First-principles data

According to PET-OMAD-S (machine-learned potential), Al2AuSrGe in I4mm has a single-crystal elastic constant C44 of 45.96 GPa, a Voigt-Reuss-Hill Poisson ratio ν_VRH of 0.272, a speed of sound (longitudinal, polycrystalline) of 4.272 km s⁻¹, an isotropic aggregate VS of 2.392 km s⁻¹ and an elastic Debye temperature θD of 289.5 K.

According to SevenNet-l3i5+D3(BJ) (machine-learned potential), Mg3Cd4S2Se5 in R3m (+1.2% biaxial strain in the (11-20) plane) has a mean atomic volume of 21.1 Å³/atom.

According to HSE06+D3, C2H6N4Se2 in P21/c (remark: without LO-TO splitting) has a highest-frequency Γ mode without LO–TO splitting of 3453 cm^-1.

According to BEEF-vdW, Zr4C2PSe in P-6m2 has a mean density of states in a window of roughly ±0.2 eV centred on EF of 0.384 states/eV per atom.

According to PET-MAD-S 1.6 (machine-learned potential), Al2GaIn3As5P in Cm has a mean atomic volume of 25.1 Å³/atom.

At the r2SCAN meta-GGA level, In3Ga5N5As3 in Pmm2 shows a mean atomic volume of 16.7 Å³/atom.

According to MACE-MPA-0 (machine-learned potential), PtPd2V3 in P4/mmm has a mean atomic volume of 14.2 Å³/atom.

According to DFT (PBEsol), SnMgPbS3 in P3m1 has a ρ_calc of 5.521 g/cm³, an average nearest-neighbor distance of 2.768 Å, a unit-cell edge length a of 3.964 Å, a lattice parameter c of 9.868 Å and an average distance from the Mg site to its 6 nearest neighbors of 2.670 Å.

According to DFT (PBEsol), InVO4 in I41/a (+3% shear strain between [100] and [001]) has a strain energy Es of 0.909 meV per atom and a τ_shear of 0.900 GPa.

At the DFT (PBEsol) level, GaAlIn2Se6 in P1 shows an effective mass of electrons of 0.13 m_e.

According to PET-OMat-S (machine-learned potential), Ni2Ag7 in Fmmm (remark: without LO-TO splitting) has a highest-frequency Γ mode without LO–TO splitting of 178 cm^-1.

According to HSE06 hybrid DFT, PtPdSi2 in P4mm (-0.5% uniaxial strain along [100]) has a mean density of states in a window of roughly ±0.2 eV centred on EF of 0.132 states/eV per atom, a strain energy Es of 0.026 meV per atom and a uniaxial stress (+ tensile, − compressive) of -0.238 GPa.